We ran r²SCAN+rVV10 on a surface N atom (bonded to 2 H and Si, and to Hf of the adsorbate; donating an H bond to N; level with the adsorbate-free surface's top heavy atom; one of 2 alike) beside intact adsorbed Hf(NMe2)4 on β-Si3N4(10-10) with 4.5 NH2 and 4.5 NH per nm² (coverage 0.76 per nm²) and found that its shortest bond length N-H is 1.02 Å, its longest bond length N-H is 1.03 Å, its bond length N-Si is 1.75 Å, its bond length N-Hf (to the adsorbate) is 2.40 Å and its hydrogen-bond length from H to its acceptor (donated to N) is 1.99 Å.